Simulation summary

Crystal  Symmetry  Case  Functional  Remark  Result
2H-WS2  P63/mmc  Mo on W's site next to interstitial H, 2H polytype, at the measured lattice, charge -1, atom: Mo with 6 S at 2.37 to 2.73 Å, part of the defect  PBEsol ΔSCF on r2SCAN geometries  such values missed their lab check, which had only other elements  core-level Mo 3d binding-energy shift (relative to Mo on W's site at charge 0) -1.12 eV
hydroxylated monoclinic HfO2(001) slab carrying 7.6 bridging OH groups per square nanometer  -  band of the O-H stretch of OH bonded to three Hf (one mode per cell) at the reacting site before the step O-H* + O-HfCl3* → (O)2HfCl2* + HCl (earlier: HfCl4 binds at O-H and loses Cl as HCl; one surface proton had also moved), cell area 1.1 nm²  r2SCAN+rVV10  not checked against measurements  infrared intensity (per cell, field normal to the surface) 0.9 km/mol
4H-SiC  P63mc  C on Si's site next to F on C's site, 4H polytype, charge +2, spin 1/2, on the hexagonal site of Si and the quasi-cubic site of C, about Cs symmetry, nucleus: C with 4 Si at 1.88 to 1.89 Å, 4.42 Å from the atom with the most spin, mean of 2 alike  PBEsol on HSE06 geometries  -  isotropic ¹³C hyperfine coupling a 25.1 MHz; axial ¹³C hyperfine coupling b (A∥ = a + 2b) 1.35 MHz; net spin on the atom (in its Voronoi cell) 0.017 electrons
F-Ge(100) surface (2×1, 1 F on each dimer atom)  -  etch step (*Ge)2(*GeF)GeF + H2O(g) → (*Ge)2(*GeF)Ge(OH) + HF(g) (H2O replacing F), 1.28 nm² surface cell  r2SCAN+rVV10  -  change in the cell's outward dipole (at the transition state, from the surface before the step) 0.40 e Å; Hirshfeld charge of the reacting Ge atom (at the transition state) 0.22 e; Hirshfeld charge of the reacting F atom (at the transition state) -0.29 e; Hirshfeld charge of the reacting O atom (at the transition state) -0.15 e; Hirshfeld charge of the reacting H atom (at the transition state) 0.14 e; change in the cell's outward dipole (after the step, with any gaseous product gone, from the surface before the step) 0.26 e Å
gas-phase ligand exchange SiH3N(CH3)2 + H2O2 → SiH2(N(CH3)2)(OOH) + H2  -  -  ωB97X-D3(BJ)  -  Si-O distance (new bond in the first product) 1.69 Å; Si-O Mayer bond order (new bond in the first product) 1.11; Hirshfeld charge on the Si in the first product 0.40 e; H-H distance (new bond in the second product) 0.76 Å; H-H Mayer bond order (new bond in the second product) 1.00
a-SnO2:H_i  -  -  HSE06 (relaxed in HSE06)  a learned potential made the glass; not checked against measurements; only 6 of 18 sites gave a value; in r2SCAN it would probably ionise first at some sites  standard deviation over sites of the lowest single-hop barrier (charge -1, H moves among the metals) 0.73 eV
adsorbate-free Ru(0001)  -  F atom (in F3S; bonded to S; F-S 1.69 Å) of reacted SF4 (split into F3S (on Ru) and F (on Ru)), surface concentration Γ = 0.99 nm⁻²  r2SCAN ΔSCF on r2SCAN+rVV10 geometries  not checked against measurements; other products may be lower  core-level F 1s binding-energy shift (relative to F bonded to S in gaseous SF4, a mean over 4 such atoms, after adding the adsorbate-free surface's work function) -5.21 eV; initial-state part of the F 1s shift (relative to F bonded to S in gaseous SF4, a mean over 4 such atoms, after adding the adsorbate-free surface's work function) -1.71 eV; final-state (screening) part of the F 1s shift (relative to F bonded to S in gaseous SF4, a mean over 4 such atoms, after adding the adsorbate-free surface's work function) -3.50 eV
CuAu-type In0.5Ga0.5As  -  V_In–Sn_In pair, chemically ordered alloy, most stable configuration at every charge state  DD-r2SCAN  not checked against measurements  transition level above valence band (-1/-2) 0.47 eV; pressure coefficient of the transition level's height above the valence band (-1/-2) 6 meV/GPa; pressure coefficient of the transition level's depth below the conduction band (-1/-2) 94 meV/GPa
tetragonal TiPbO3  P4mm  Cd_Ti, each chemical potential set to the energy per atom of the pure element  rev-vdW-DF2 with HSE06 band edges  not checked against measurements  formation energy with Fermi level in mid gap 6.33 eV; most stable charge with Fermi level in mid gap -2 e
reaction Rh(hfac)(CO)2* → Rh(hfac)(CO)* + CO* on Rh(111) precovered with 0.6 hfac per nm²  -  1.57 nm² cell, hfac: hexafluoroacetylacetonate  optB88-vdW//rev-vdW-DF2  the same calculation in rev-vdW-DF2 missed its lab check on clean surfaces' barriers  activation barrier from the adsorbed reactant 0.38 eV; energy of the transition state relative to the gas-phase reactant -2.96 eV; energy of the transition state less that on the clean surface, both relative to the gas 0.08 eV
TiSi2(001) (Strukturbericht C54, clean surface)  -  surface Si atom (bonded to Si and 4 Ti, and to Ti of the adsorbate; 0.1 Å below the adsorbate-free surface's top heavy atom; one of 2 alike) beside intact adsorbed TiBr4, surface concentration Γ = 0.64 nm⁻²  r2SCAN+rVV10  the thin slab distorts; the surface is metastable, as it has a lower form; partly dissociated, with a bond stretched by over 18%  bond length Si-Si 2.44 Å; shortest bond length Si-Ti 2.55 Å; longest bond length Si-Ti 2.80 Å; bond length Si-Ti (to the adsorbate) 2.47 Å
Nb  Im-3m  Ta on Nb's site next to a vacancy of Nb, in the lowest form on its migration path  r2SCAN meta-GGA  the same calculation in PBEsol missed its lab check  relaxation volume -7.7 Å³
gas-phase protolytic ligand exchange between MoBr4 and (CH3)2NNH2 forming Mo(CH3N(CH3)NH)Br3 and HBr  -  -  transition-state theory with Eckart tunneling on ωB97M-V//ωB97X-D3(BJ)  this method missed its lab check on rates; overstated, as the saddle lies below the reactants  log10 of the reaction probability per collision (100 °C, high-pressure limit) -3.2; log10 of the reaction probability per collision (200 °C, high-pressure limit) -3.7; log10 of the reaction probability per collision (300 °C, high-pressure limit) -4.0; log10 of the reaction probability per collision (400 °C, high-pressure limit) -4.2
V_O near the SiO2/Si(110) interface  -  2.6 Å into the amorphous SiO2 from interface 1, total charge 0, reaction: Si-Si + a free H atom → Si• + H-Si, or a bridge of H  HSE06 + transition-state theory with a kT/h prefactor  one path at one site in one model; not checked against measurements  log10 of the zero-point-corrected forward rate per second (at 125 °C) -6.7; log10 of the zero-point-corrected forward rate per second (at 400 °C) 1.6; log10 of the zero-point-corrected reverse rate per second (at 125 °C) -18.9; log10 of the zero-point-corrected reverse rate per second (at 400 °C) -5.7
reaction TiCpCl3* + SiCl3* → TiCpCl2* + SiCl4* on Si/Ti-terminated Ti5Si3(0001)  -  -  harmonic transition-state theory on r2SCAN+rVV10//rev-vdW-DF2  the same calculation in rev-vdW-DF2 missed its lab check on barriers; run without spin, with rev-vdW-DF2's change with spin added; the program warned about an electronic state; close to its periodic image, so may depend on the cell's size; only an estimate, as no saddle converged  log10 of the forward rate constant in s⁻¹ (200 °C, per site at unit coverages) -8.1; log10 of the forward rate constant in s⁻¹ (300 °C, per site at unit coverages) -4.3; log10 of the forward rate constant in s⁻¹ (400 °C, per site at unit coverages) -1.6
amorphous InGaO_x (In/Ga = 1/2)  -  Ga atom (neighbours O at 1.84, 1.89 and 1.91 Å; H at 1.52 Å; nearest metal Ga at 2.68 Å; 1.52 Å from the defect) at an O vacancy holding one H (charge -1; as H on metal; the missing O was bonded to 2 In and 2 Ga; nearest metals In at 1.8 Å, Ga at 2.0 Å, In at 2.1 Å, Ga at 2.5 Å and Ga at 3.7 Å)  r2SCAN meta-GGA  such values missed their lab check; a learned potential made the glass; metals trap two of the electrons, and in HSE06 such forms are almost never as stable as charge +1; the sign means little, as η is near 1  quadrupole coupling C_Q of ⁷¹Ga 28.0 MHz; field-gradient asymmetry η 0.94
breaking of the Si-Ge bond in a cluster model of SiGe, Si(GeH3)(SiH3)(OH)-GeH3, on reaction with OH⁻ in the aqueous phase  -  extra explicit waters: 3, etchant: 1 M, mechanism: associative  r2SCAN-D4/SMD//B3LYP-D4  this method missed its lab check; ωB97M-V's barriers for Ge and SiGe are far above those from measured etch rates  Gibbs energy barrier at 25 °C (largest rise from the reactants or any minimum reached first) 60.9 kJ/mol; log10 of the Eyring rate per bond in s⁻¹ (25 °C, 1 mol/L of etchant) 2.1
LaCl3(10-10)  -  top La atom (originally bonded to 8 Cl) carrying 1 PF3, 1.96 nm² surface cell  r2SCAN+rVV10  -  Bader charge of the La atom 2.12 e; total Bader charge of the ligands 0.03 e; outward displacement of the La atom 0.03 Å; length of the La atom's shortest bond to the surface 2.90 Å; number of the La atom's remaining bonds to the surface 8
gaseous BiMe3  -  name: trimethylbismuth  binary-encounter-Bethe (BEB) theory on G0W0 levels//ωB97X-D3(BJ)  not checked against measurements  electron-impact ionization rate coefficient (Maxwellian electrons, kT = 2 eV) 6.9e-16 m³/s; electron-impact ionization rate coefficient (Maxwellian electrons, kT = 3 eV) 4.7e-15 m³/s; electron-impact ionization rate coefficient (Maxwellian electrons, kT = 5 eV) 2.7e-14 m³/s; electron-impact ionization rate coefficient (Maxwellian electrons, kT = 10 eV) 1.2e-13 m³/s
a single Ti adatom on Cu(100) under 1.5% of biaxial tension  -  -  transition-state theory on r2SCAN+rVV10  not checked against measurements; the prefactor is assumed, and may be tenfold off  rate per path of exchange with a surface atom (25 °C) 5.7 s⁻¹; rate per path of exchange with a surface atom (100 °C) 1300 s⁻¹; rate per path of exchange with a surface atom (250 °C) 670000 s⁻¹; rate per path of exchange with a surface atom (400 °C) 2.1e+07 s⁻¹
CoI2/CoSi2(110) with mixed Co/Si termination  -  -  rev-vdW-DF2  -  zero-point energy change on adsorption 0.02 eV; net Bader charge on the adsorbate -0.45 e; work function change on adsorption (one adsorbate per 1.21 nm²) -0.07 eV; highest harmonic wavenumber of the adsorbate 201 cm-1
a Si dangling bond (backed by two Si and one O) near the interface of HfO2 on Si(001)  -  0.4 Å into the Si from interface 1, the upper (001) face of Si against HfO2, total charge 0, reaction: Si-H → bare Si + H in a nearby bond  HSE06 + transition-state theory with a kT/h prefactor  one path at one site in one model; this method missed its lab check  log10 of the zero-point-corrected forward rate per second (at 125 °C) -22.0; log10 of the zero-point-corrected forward rate per second (at 400 °C) -7.5
gaseous Ni(iPr-amd)  -  name: (N,N'-diisopropylacetamidinato)nickel  G0W0@ωB97X-D3(BJ)//ωB97X-D3(BJ)  not checked against measurements  binding energy of occupied level 25 (counted from the highest, with levels of like energy grouped) 14.1 eV; binding energy of occupied level 26 (counted from the highest, with levels of like energy grouped) 14.4 eV; binding energy of occupied level 27 (counted from the highest, with levels of like energy grouped) 15.0 eV; binding energy of occupied level 28 (counted from the highest, with levels of like energy grouped) 15.7 eV; binding energy of occupied level 29 (counted from the highest, with levels of like energy grouped) 16.4 eV; binding energy of occupied level 30 (counted from the highest, with levels of like energy grouped) 17.0 eV
Hf_Ga point defect close to the interface of amorphous HfO2 on amorphous InGaZnO4  -  within a-InGaZnO4, 3.3 Å beyond interface 1, first shell of 4 O  HSE06 hybrid DFT  one site in one model; shallow levels aren't counted  stable charge across the gap of amorphous InGaZnO4 1 e
aqueous reaction of H3PO4 with SiF3–N(SiH3)2 (a molecular model of silicon nitride) to cleave the Si–N linkage  -  extra explicit waters: 6, etchant: 1 M, mechanism: associative  ωB97M-V/SMD//B3LYP-D4  this method missed its lab check  electronic energy of the reactant complex relative to the separated reactants -41.3 kJ/mol; electronic energy of the first transition state relative to the separated reactants (Si-O forms and H transfer) -33.6 kJ/mol; electronic energy of the first intermediate relative to the separated reactants (adduct) -76.2 kJ/mol; electronic energy of the second transition state relative to the separated reactants (H transfer) -30.0 kJ/mol; electronic energy of the second intermediate relative to the separated reactants (adduct) -53.5 kJ/mol; electronic energy of the third transition state relative to the separated reactants (Si-N breaks) -37.0 kJ/mol
La2Si2O7 in the amorphous state  -  reaction Si-O + H2 → Si-H + H-O of one molecule with one Si-O bond, for cleavage of one typical Si–O bond of length 1.63 Å, Si center bound to 4 O, departing O bound to 1 Si and 2 La, angles at O of 103° and 134° to the bond  transition-state theory on r2SCAN+rVV10  not checked against measurements; a learned potential made the glass; other bonds change too; may be several orders of magnitude too high; the search is unsure in glasses with a metal; the highest of 2 saddles; no tunnelling or back reaction  log10 of the rate per bond in s⁻¹ (in equilibrium with the gas at 1 bar, 25 °C) -38.5
wurtzite AlN  P63mc  V_Al–Ga_Al pair, charge -1, spin 1, about C1 symmetry, nucleus: N with 3 Al at 1.87 to 1.89 Å, with the most spin  HSE06 hybrid DFT  -  isotropic ¹⁴N hyperfine coupling a 14.9 MHz; axial ¹⁴N hyperfine coupling b (A∥ = a + 2b) 18.4 MHz; quadrupole coupling eQVzz/h of ¹⁴N 5.40 MHz; field-gradient asymmetry η 0.04; net spin on the atom (in its Voronoi cell) 0.812 electrons; net s spin on the atom (in its PAW sphere) 0.021 electrons
O vacancy near the interface of amorphous SiO2 on rutile SnO2(101)  -  1.9 Å into the rutile SnO2 from interface 1, total charge +1, reaction: H in the O vacancy → the vacancy + H on a nearby anion  HISS + transition-state theory with a kT/h prefactor  one path at one site in one model; a route with other bond changes is lower; not checked against measurements  log10 of the zero-point-corrected forward rate per second (at 125 °C) -17.0; log10 of the zero-point-corrected forward rate per second (at 400 °C) -4.5; log10 of the zero-point-corrected reverse rate per second (at 125 °C) -16.6; log10 of the zero-point-corrected reverse rate per second (at 400 °C) -4.3
the gas-phase protolysis Hf(N(CH3)2)4 + CH3OH → Hf(N(CH3)2)3(CH3O) + HN(CH3)2  -  -  ωB97X-D3(BJ)  -  activation entropy at 298 K and 1 bar (from separated reactants, singlet path) -179.1 J/(mol K); zero-point contribution to the activation enthalpy (from separated reactants, singlet path) 1.3 kJ/mol
vacancy on the Si site near the interface of the HfO2/SiO2 layers on Si(110)  -  4.4 Å into the silicon beneath its SiO2-covered top (110) surface (interface 1), position bonded to 4 Si  HSE06 hybrid DFT  one site in one model; this method missed its lab check  isotropic Si-29 hyperfine coupling of the atom with the most spin (charge state -1) -308.6 MHz
aqueous-phase association [Sb(H3SiO4)(OH)2] + H4SiO4 ⇌ [Sb(H3SiO4)2(OH)(H2O)]  -  ligand, in any protonation state: silicate  PBE0-D3(BJ)/SMD//B3LYP-D4 with no outer waters  not checked against measurements, and ωB97M-V/SMD's mean absolute error on binding constants is 9.3 log units  log10 of the equilibrium constant at 25 °C -0.4
aqueous equilibrium [Hg(SO4)(H2O)5] + SO4²⁻ ⇌ [Hg(SO4)2(H2O)4]²⁻ + H2O  -  ligand, in any protonation state: sulfate  r2SCAN-D4/SMD//B3LYP-D4 with no outer waters  the same calculation in ωB97M-V/SMD missed its lab check; the method's mean absolute error on like measurements is 10.1 log units  log10 of the binding constant at 25 °C 8.9